{"compound": "c-BN", "system": "defect pair of a B vacancy defect and a substitutional O impurity at the N site, charge -1, spin 1/2, about Cs symmetry, nucleus: B with 4 N at 1.52 to 1.59 Å, 1.52 Å from the atom with the most spin, mean of 2 alike", "method": "r²SCAN on HSE06 geometries", "remark": "in a test radical the isotropic part was over 25% off the all-electron value", "¹¹B isotropic HFCC [MHz]": -19.2, "axial part b of the boron-11 hyperfine tensor (where A∥ = a + 2b) [MHz]": 2.61}